{"compound": "BiMnLaO", "space_group": "#129", "method": "HSE06", "calculated least direct gap [eV]": 1.23, "density [g/cm³]": 7.63, "energy above competing phases [meV/atom]": -69}
{"compound": "CaBeAlSiSb", "space_group": "P3m1", "method": "r2SCAN", "volume [Å³ per atom]": 21.7}
{"compound": "Zr₇N₈", "space_group": "#225", "method": "r2SCAN", "volume [Å³ per atom]": 12.7}
{"compound": "TmMg7Pd8Sn8", "space_group": "F-43m", "method": "r2SCAN, for the best-conducting or the mean polarisation", "energy of the lowest plasmon for the best-conducting or the mean polarisation [eV]": 2.62}
{"compound": "SrSnSeS2", "space_group": "Pnma", "method": "HSE06+D3", "formation energy [eV per atom]": -1.30}
{"compound": "AuBiPb₃S₅", "space_group": "#8", "method": "HSE06 with spin-orbit coupling", "linear coefficient of the conduction edge's spin splitting in HSE06 [eV Å]": 0.38, "overall share of the conduction edge's spins on one axis in HSE06 [%]": 69, "excess of the least direct gap over the band gap with spin-orbit coupling in HSE06 [eV]": 0.14, "overall share of the valence edge's spins on one axis in HSE06 [%]": 67, "valley splitting of the valence edge in HSE06 [meV]": 0.000, "share of Rashba's pattern in the conduction edge's spins in HSE06 [%]": 16}
{"compound": "Mg2MnNb2O8", "space_group": "C2/c", "method": "r2SCAN+U", "net magnetic moment [μB per atom]": 0.00}
{"compound": "iron antimonate", "space_group": "#109", "system": "temperature: 300", "method": "Boltzmann equation in r2SCAN+U", "remark": "without scattering by spins", "mean lattice thermal conductivity in r2SCAN+U at 300 K [W/(m K)]": 22.4, "lattice thermal conductivity in its worst direction at 300 K by the Boltzmann equation in r2SCAN+U [W/(m K)]": 21.44, "ratio of the best direction's lattice thermal conductivity to the worst's at 300 K by the Boltzmann equation in r2SCAN+U": 1.13}
{"compound": "Sc₄TlKTe₈", "space_group": "#160", "method": "PBEsol", "bulk modulus [GPa]": 25}
{"compound": "alpha-CuMoO4", "space_group": "P-1", "method": "r2SCAN+U", "density [g/cm³]": 4.31, "energy above competing phases [meV/atom]": 12}
{"compound": "AlHo₂(010) surface", "space_group": "#62", "method": "r2SCAN", "surface energy [J/m²]": 1.23}
{"compound": "V₄ZnS₈", "space_group": "#216", "method": "r2SCAN", "volume [Å³ per atom]": 17.9}